Calculated properties

DFT (PBEsol) run on IrAgRuAl9 (P4mm, #99) finished: crystallographic density D_x = 5.996 g cm⁻³, average nearest-neighbor distance ⟨d_NN⟩ = 2.703 angstrom, lattice parameter along the a axis = 3.892 angstrom, c-axis length = 11.78 angstrom, average of the 12 shortest interatomic distances from the Ru site = 2.719 angstrom
DFT (PBE) run on wurtzite GaP (P63mc, #186) (remark: doubtful) finished: static ε_r = 12.5; vs experiment: GaP (zincblende, F-43m): static permittivity = 11.1 (300 K)